DFT results

Compound  Symmetry  Method  Result
orthorhombic Mg4ZnS2Se3  No. 44  PBE0  calculated minimum vertical band gap 4.265 eV
rhombohedral Si3C  No. 166  PET-OMat-S (machine-learned potential)  lowest optical phonon frequency at Γ (imaginary shown as negative) 89.51 1/cm